Relaxed structures from a DFT study of O on As's site at the Ga core of the Lomer edge dislocation in GaAs (F-43m)

They can include metastable forms and reference structures, such as a clean host or a free molecule. Learned potentials proposed many of the starting structures, and made any amorphous part.

The defect in the dipole's cell (As279Ga280O, charge +1), relaxed in r2SCAN:
560
Lattice="19.9079 -20.1493 -2.0116 19.9108 20.1493 1.9971 0 0 16.0337" pbc="T T T"
As 10.615 -5.379 -0.053
Ga 9.405 -1.326 -0.078
Ga 11.827 -1.326 -0.078
Ga 19.947 -18 -0.008
As 22.044 -16.567 -0.01
As 18.07 -16.507 -0.007
Ga 24.432 -12.289 -0.012
Ga 20.436 -12.248 -0.009
Ga 16.529 -12.122 -0.012
Ga 12.634 -11.982 0.004
As 26.51 -10.888 -0.013
As 22.451 -10.815 -0.01
As 10.615 -10.687 0.017
As 18.526 -10.75 -0.007
As 14.618 -10.65 -0.019
Ga 8.635 -6.686 0.029
Ga 12.596 -6.686 0.027
Ga 16.5 -6.563 0.002
Ga 20.369 -6.477 -0.006
Ga 24.378 -6.47 -0.009
Ga 28.468 -6.38 -0.011
Ga 32.583 -6.38 -0.012
As 6.729 -5.232 -0.003
As 14.502 -5.232 -0.005
As 18.356 -5.037 -0.004
As 22.318 -5.028 -0.008
As 26.356 -4.976 -0.009
As 34.694 -4.977 -0.011
As 30.525 -4.856 -0.01
Ga 5.554 -0.824 0
Ga 15.676 -0.823 -0.004
Ga 1.539 -0.743 -0.001
Ga 19.692 -0.743 -0.008
Ga 23.728 -0.7 -0.008
Ga 37.323 -0.699 -0.013
Ga 27.819 -0.622 -0.008
Ga 33.232 -0.622 -0.01
Ga 10.615 -4.024 1.948
As 19.549 -19.397 2
Ga 18.285 -15.086 1.995
Ga 22.257 -15.143 1.994
As 24.353 -13.75 1.989
As 20.328 -13.672 1.996
As 16.469 -13.505 1.995
Ga 18.534 -9.361 2
Ga 22.458 -9.37 1.995
Ga 26.502 -9.397 1.992
Ga 10.616 -9.337 2.015
Ga 14.632 -9.335 2.006
As 8.604 -8.027 2.024
As 12.626 -8.026 2.022
As 16.581 -7.935 2.003
As 20.474 -7.902 1.997
As 24.465 -7.931 1.994
As 28.512 -7.878 1.992
Ga 6.837 -3.869 1.997
Ga 14.395 -3.869 1.996
Ga 18.168 -3.624 1.999
Ga 22.134 -3.596 1.997
Ga 26.223 -3.52 1.995
Ga 34.829 -3.521 1.993
Ga 30.526 -3.362 1.994
As 8.785 -2.52 1.973
As 12.446 -2.522 1.973
As 5.117 -2.218 2.002
As 16.114 -2.217 1.997
As 20.054 -2.145 1.998
As 24.061 -2.117 1.997
As 36.99 -2.117 1.992
As 28.224 -2.023 1.997
As 32.827 -2.023 1.995
Ga 8.198 1.878 1.973
Ga 13.034 1.878 1.97
Ga 4.054 2.095 1.999
Ga 17.178 2.096 1.992
Ga 21.193 2.149 1.996
Ga 25.129 2.206 1.998
Ga 35.923 2.207 1.992
Ga 28.791 2.682 1.999
Ga 32.259 2.681 1.998
As 10.616 3.092 1.986
As 6.253 3.444 1.984
As 14.979 3.444 1.981
As 19.096 3.583 1.995
As 23.07 3.642 1.997
As 26.769 3.934 1.999
As 34.281 3.934 1.997
As 30.526 4.278 2.001
Ga 8.601 7.715 1.996
Ga 12.633 7.715 1.995
Ga 16.709 7.86 1.996
Ga 20.706 7.901 1.996
Ga 24.612 8.028 1.988
Ga 28.507 8.166 2.003
As 10.617 9.239 1.997
As 14.631 9.261 1.996
As 18.69 9.333 1.997
As 22.615 9.4 1.995
As 26.523 9.499 1.981
Ga 24.643 13.586 2.003
Ga 16.765 13.679 1.999
Ga 20.772 13.672 1.999
As 18.823 15.122 1.998
As 22.785 15.112 2
Ga 19.942 -17.994 4.004
As 22.042 -16.565 4
As 18.066 -16.496 4.007
Ga 20.441 -12.25 4.001
Ga 24.436 -12.293 3.994
Ga 16.545 -12.141 4.01
Ga 12.633 -11.98 4.014
As 26.512 -10.889 3.995
As 18.532 -10.755 4.004
As 22.457 -10.818 3.997
As 10.615 -10.677 4.018
As 14.638 -10.678 4.013
Ga 8.628 -6.673 4.017
Ga 12.603 -6.672 4.015
Ga 16.506 -6.565 4.005
Ga 20.374 -6.478 4.001
Ga 24.381 -6.471 3.998
Ga 28.469 -6.38 3.997
Ga 32.582 -6.381 3.996
As 10.615 -5.369 3.953
As 6.722 -5.227 4.003
As 14.509 -5.227 4.001
As 18.36 -5.038 4.002
As 22.322 -5.028 4.001
As 26.358 -4.976 3.999
As 34.692 -4.977 3.997
As 30.525 -4.856 3.998
Ga 9.399 -1.235 3.973
Ga 11.833 -1.235 3.973
Ga 5.546 -0.823 4.002
Ga 15.684 -0.823 3.997
Ga 1.533 -0.738 4.008
Ga 19.698 -0.738 4.002
Ga 23.731 -0.697 4.002
Ga 37.32 -0.697 3.997
Ga 27.82 -0.619 4.002
Ga 33.231 -0.619 4
As 7.746 0.524 3.992
As 13.485 0.524 3.99
As 3.673 0.695 4.005
As 17.558 0.695 3.998
As 21.591 0.752 4.003
As 25.624 0.821 4.004
As 35.428 0.821 3.998
As 29.281 1.348 4.005
As 31.768 1.347 4.004
Ga 10.616 4.625 3.993
Ga 6.411 4.891 3.994
Ga 14.821 4.891 3.991
Ga 18.884 5.006 3.999
Ga 22.856 5.063 3.998
Ga 26.677 5.306 4.004
Ga 34.374 5.306 4.002
Ga 30.526 5.58 4.004
As 8.583 6.205 3.998
As 12.649 6.205 3.997
As 16.787 6.398 3.997
As 20.813 6.477 4
As 24.671 6.645 3.996
As 28.514 6.837 4.008
As 32.538 6.837 4.006
Ga 10.617 10.745 4.002
Ga 14.64 10.752 4.001
Ga 18.684 10.778 4.002
Ga 22.608 10.788 4.002
Ga 26.51 10.813 4.006
As 16.676 12.217 4.002
As 20.667 12.247 4.002
As 24.561 12.215 4.003
As 12.63 12.271 4.003
Ga 22.974 16.525 4.003
Ga 19.008 16.553 4.003
As 21.088 18.004 4.002
Ga 10.615 -4.01 5.931
As 19.551 -19.401 6.007
Ga 18.28 -15.08 6.016
Ga 22.254 -15.141 6.005
As 20.325 -13.669 6.007
As 24.346 -13.742 6.002
As 16.463 -13.496 6.029
Ga 18.533 -9.361 6.008
Ga 22.458 -9.371 6.002
Ga 26.501 -9.397 6
Ga 10.615 -9.335 6.019
Ga 14.628 -9.331 6.017
As 8.608 -8.018 6.02
As 12.622 -8.017 6.018
As 16.58 -7.934 6.008
As 20.474 -7.902 6.005
As 24.465 -7.932 6.002
As 28.512 -7.879 6
Ga 6.835 -3.859 5.997
Ga 14.396 -3.859 5.995
Ga 18.169 -3.625 6.004
Ga 22.135 -3.597 6.004
Ga 26.223 -3.521 6.003
Ga 34.829 -3.521 6.001
Ga 30.526 -3.363 6.002
As 8.785 -2.51 5.984
As 12.446 -2.512 5.984
As 5.112 -2.214 6.008
As 16.118 -2.213 6.003
As 20.054 -2.146 6.005
As 24.061 -2.117 6.005
As 36.989 -2.117 6
As 28.224 -2.023 6.005
As 32.827 -2.024 6.003
Ga 8.19 1.901 6
Ga 13.041 1.901 5.997
Ga 4.051 2.095 6.01
Ga 17.181 2.096 6.003
Ga 21.198 2.155 6.007
Ga 25.129 2.209 6.009
Ga 35.922 2.21 6.003
Ga 28.792 2.687 6.009
Ga 32.258 2.686 6.008
As 10.616 3.1 6.002
As 6.244 3.456 6.008
As 14.987 3.456 6.005
As 19.098 3.585 6.006
As 23.075 3.652 6.01
As 26.769 3.938 6.011
As 34.281 3.937 6.009
As 30.526 4.285 6.011
Ga 8.601 7.713 6.003
Ga 12.632 7.713 6.002
Ga 16.705 7.856 6.002
Ga 20.701 7.899 6.005
Ga 24.596 8.009 6.011
Ga 28.509 8.169 6.013
As 10.617 9.238 6.005
As 14.629 9.26 6.004
As 18.684 9.33 6.005
As 22.609 9.395 6.006
As 26.503 9.471 6.013
Ga 24.637 13.584 6.005
Ga 16.762 13.678 6.007
Ga 20.768 13.671 6.006
As 18.82 15.121 6.006
As 22.781 15.111 6.005
As 10.615 -5.401 7.925
Ga 19.946 -18 8.011
As 22.042 -16.565 8.008
As 18.069 -16.507 8.013
Ga 24.429 -12.286 8.006
Ga 20.432 -12.247 8.012
Ga 16.516 -12.106 8.036
Ga 12.632 -11.973 8.027
As 26.509 -10.886 8.005
As 22.448 -10.813 8.009
As 10.615 -10.672 8.024
As 18.522 -10.747 8.016
Ga 8.611 -6.681 8.022
Ga 12.62 -6.68 8.02
Ga 16.506 -6.564 8.009
Ga 20.37 -6.478 8.008
Ga 24.378 -6.471 8.007
Ga 28.468 -6.381 8.005
Ga 32.583 -6.381 8.004
As 6.72 -5.222 8.002
As 14.511 -5.222 8.001
As 18.359 -5.036 8.01
As 22.319 -5.028 8.009
As 26.356 -4.977 8.007
As 34.694 -4.977 8.005
As 30.525 -4.857 8.006
Ga 9.397 -1.248 7.991
Ga 11.835 -1.249 7.992
Ga 5.546 -0.828 8.013
Ga 15.685 -0.828 8.008
Ga 1.536 -0.742 8.016
Ga 19.696 -0.742 8.01
Ga 23.729 -0.699 8.01
Ga 37.322 -0.699 8.005
Ga 27.82 -0.621 8.009
Ga 33.232 -0.621 8.007
As 7.748 0.517 8.014
As 13.483 0.517 8.011
As 3.675 0.693 8.016
As 17.556 0.693 8.01
As 21.588 0.748 8.01
As 25.623 0.818 8.012
As 35.429 0.819 8.006
As 29.281 1.345 8.011
As 31.768 1.344 8.01
Ga 10.616 4.632 8.006
Ga 6.405 4.905 8.01
Ga 14.828 4.905 8.007
Ga 18.887 5.009 8.01
Ga 22.861 5.069 8.02
Ga 26.68 5.31 8.016
Ga 34.371 5.309 8.014
Ga 30.526 5.583 8.018
As 8.582 6.21 8.01
As 12.651 6.209 8.008
As 16.794 6.406 8.009
As 20.816 6.48 8.012
As 24.677 6.654 8.029
As 28.515 6.843 8.021
As 32.536 6.843 8.019
Ga 10.617 10.744 8.01
Ga 14.641 10.752 8.009
Ga 18.684 10.777 8.009
Ga 22.608 10.789 8.01
Ga 26.514 10.817 8.017
As 16.677 12.217 8.011
As 20.668 12.247 8.01
As 24.562 12.216 8.009
As 12.63 12.271 8.011
Ga 22.973 16.524 8.008
Ga 19.008 16.552 8.011
As 21.088 18.003 8.009
As 14.603 -10.624 8.057
Ga 10.615 -3.888 9.732
As 19.552 -19.402 10.015
Ga 18.286 -15.089 10.016
Ga 22.255 -15.141 10.012
As 20.325 -13.672 10.014
As 24.346 -13.742 10.01
As 16.467 -13.51 10.021
Ga 18.516 -9.357 10.02
Ga 22.446 -9.366 10.013
Ga 26.497 -9.395 10.01
Ga 10.615 -9.332 10.02
As 16.559 -7.922 10.02
As 20.457 -7.897 10.016
As 24.457 -7.93 10.011
As 28.509 -7.878 10.009
Ga 6.815 -3.888 10.016
Ga 14.416 -3.888 10.014
Ga 18.162 -3.627 10.016
Ga 22.128 -3.598 10.013
Ga 26.22 -3.522 10.012
Ga 34.832 -3.522 10.01
Ga 30.526 -3.364 10.011
As 8.752 -2.518 10.039
As 12.479 -2.519 10.04
As 5.118 -2.217 10.022
As 16.113 -2.216 10.017
As 20.048 -2.148 10.015
As 24.057 -2.119 10.014
As 36.993 -2.119 10.009
As 28.223 -2.025 10.013
As 32.829 -2.025 10.011
Ga 8.19 1.906 10.015
Ga 13.042 1.906 10.012
Ga 4.052 2.098 10.018
Ga 17.18 2.098 10.012
Ga 21.194 2.149 10.014
Ga 25.13 2.206 10.016
Ga 35.922 2.207 10.011
Ga 28.792 2.681 10.016
Ga 32.259 2.68 10.015
As 10.616 3.103 10.012
As 6.244 3.459 10.015
As 14.988 3.459 10.012
As 19.098 3.584 10.014
As 23.071 3.642 10.017
As 26.77 3.934 10.017
As 34.28 3.933 10.015
As 30.526 4.277 10.017
Ga 8.6 7.717 10.014
Ga 12.633 7.717 10.013
Ga 16.712 7.863 10.014
Ga 20.71 7.902 10.016
Ga 24.625 8.044 10.037
Ga 28.51 8.176 10.025
As 10.617 9.241 10.014
As 14.632 9.263 10.014
As 18.693 9.335 10.016
As 22.619 9.403 10.018
Ga 24.636 13.586 10.009
Ga 16.764 13.678 10.015
Ga 20.771 13.671 10.014
As 18.823 15.121 10.015
As 22.783 15.113 10.013
Ga 14.566 -9.255 10.07
As 8.692 -7.907 10.098
As 12.538 -7.906 10.096
As 26.537 9.525 10.057
Ga 19.946 -18 12.019
As 22.043 -16.566 12.016
As 18.069 -16.507 12.019
Ga 24.431 -12.287 12.014
Ga 20.436 -12.249 12.018
Ga 16.535 -12.13 12.021
Ga 12.624 -11.98 12.029
As 26.509 -10.886 12.013
As 18.526 -10.751 12.021
As 22.45 -10.814 12.016
As 10.615 -10.668 12.031
As 14.62 -10.664 12.024
Ga 16.414 -6.569 12.023
Ga 20.328 -6.474 12.019
Ga 24.362 -6.47 12.015
Ga 28.464 -6.381 12.014
Ga 32.587 -6.381 12.013
As 6.849 -5.229 12.029
As 14.381 -5.23 12.028
As 18.289 -5.041 12.021
As 22.29 -5.03 12.018
As 26.346 -4.978 12.016
As 34.704 -4.979 12.014
As 30.525 -4.858 12.014
Ga 9.402 -1.231 12.024
Ga 11.83 -1.232 12.024
Ga 5.547 -0.823 12.025
Ga 15.684 -0.823 12.02
Ga 1.537 -0.741 12.025
Ga 19.695 -0.741 12.018
Ga 23.728 -0.699 12.018
Ga 37.322 -0.699 12.013
Ga 27.819 -0.623 12.017
Ga 33.232 -0.623 12.015
As 7.746 0.521 12.02
As 13.485 0.522 12.017
As 3.675 0.695 12.023
As 17.556 0.695 12.016
As 21.588 0.747 12.018
As 25.623 0.817 12.02
As 35.429 0.817 12.014
As 29.281 1.343 12.019
As 31.768 1.342 12.018
Ga 10.616 4.634 12.017
Ga 6.405 4.906 12.019
Ga 14.828 4.905 12.015
Ga 18.886 5.008 12.018
Ga 22.856 5.06 12.019
Ga 26.681 5.305 12.022
Ga 34.37 5.304 12.02
Ga 30.526 5.574 12.021
As 8.581 6.211 12.018
As 12.651 6.211 12.017
As 16.794 6.407 12.017
As 20.816 6.477 12.019
As 24.673 6.639 12.022
As 28.518 6.836 12.024
As 32.534 6.837 12.022
Ga 10.617 10.746 12.019
Ga 14.645 10.754 12.019
Ga 18.696 10.782 12.02
Ga 22.625 10.793 12.022
As 16.685 12.218 12.02
As 24.582 12.227 12.02
As 12.633 12.271 12.02
As 20.684 12.252 12.021
Ga 22.98 16.521 12.02
Ga 19.014 16.552 12.02
As 21.094 18.001 12.019
Ga 8.914 -6.513 12.108
Ga 12.315 -6.511 12.106
Ga 26.575 10.894 12.069
O 10.615 -5.564 12.326
Ga 10.615 -4.248 13.832
As 8.835 -2.645 13.938
As 12.396 -2.646 13.938
As 19.554 -19.403 14.022
Ga 18.286 -15.089 14.023
Ga 22.256 -15.142 14.02
As 20.326 -13.672 14.021
As 24.347 -13.743 14.017
As 16.468 -13.51 14.024
Ga 18.522 -9.357 14.022
Ga 22.45 -9.368 14.019
Ga 26.498 -9.395 14.017
Ga 14.6 -9.295 14.004
As 8.654 -7.976 14.027
As 12.577 -7.976 14.025
As 16.566 -7.926 14.027
As 20.462 -7.898 14.022
As 24.459 -7.93 14.019
As 28.51 -7.878 14.018
Ga 6.817 -3.868 14.026
Ga 14.415 -3.868 14.024
Ga 18.158 -3.627 14.025
Ga 22.127 -3.597 14.021
Ga 26.219 -3.522 14.02
Ga 34.832 -3.522 14.018
Ga 30.526 -3.364 14.019
As 5.117 -2.208 14.031
As 16.114 -2.208 14.026
As 20.046 -2.15 14.021
As 24.056 -2.119 14.021
As 36.994 -2.119 14.016
As 28.222 -2.025 14.021
As 32.829 -2.026 14.019
Ga 8.186 1.905 14.022
Ga 13.046 1.905 14.019
Ga 4.052 2.097 14.028
Ga 17.18 2.097 14.021
Ga 21.194 2.149 14.022
Ga 25.129 2.205 14.024
Ga 35.923 2.206 14.018
Ga 28.792 2.68 14.024
Ga 32.258 2.678 14.023
As 10.616 3.101 14.017
As 6.242 3.46 14.022
As 14.989 3.459 14.019
As 19.098 3.583 14.021
As 23.071 3.642 14.023
As 26.77 3.932 14.025
As 34.28 3.931 14.023
As 30.526 4.276 14.025
Ga 8.6 7.717 14.022
Ga 12.633 7.717 14.021
Ga 16.71 7.862 14.021
Ga 20.706 7.9 14.022
Ga 24.606 8.02 14.022
Ga 28.518 8.169 14.028
As 10.617 9.241 14.023
As 14.632 9.263 14.022
As 18.691 9.334 14.023
As 22.615 9.398 14.023
As 26.521 9.484 14.024
Ga 24.728 13.581 14.024
Ga 16.781 13.679 14.024
Ga 20.814 13.675 14.024
As 18.851 15.119 14.023
As 22.852 15.108 14.025
Ga 10.616 -9.351 14.055
As 7.774 0.475 15.995
As 13.457 0.475 15.992
As 3.678 0.691 16.03
As 17.553 0.692 16.024
As 21.586 0.746 16.025
As 25.622 0.817 16.028
As 35.429 0.818 16.022
As 29.281 1.344 16.029
As 31.768 1.342 16.028
Ga 10.616 4.63 16.022
Ga 6.404 4.905 16.025
Ga 14.828 4.905 16.022
Ga 18.885 5.007 16.025
Ga 22.856 5.06 16.026
Ga 26.68 5.305 16.028
Ga 34.371 5.305 16.026
Ga 30.526 5.575 16.03
As 8.582 6.209 16.025
As 12.65 6.209 16.024
As 16.794 6.406 16.025
As 20.815 6.477 16.026
As 24.672 6.64 16.025
As 28.517 6.836 16.031
As 32.534 6.836 16.029
Ga 10.617 10.746 16.027
Ga 14.644 10.753 16.027
Ga 18.692 10.781 16.026
Ga 22.62 10.792 16.024
Ga 26.542 10.854 16.004
As 16.683 12.219 16.028
As 24.575 12.224 16.028
As 12.632 12.272 16.028
As 20.68 12.251 16.026
Ga 22.984 16.522 16.029
Ga 19.015 16.552 16.027
As 21.096 17.999 16.025
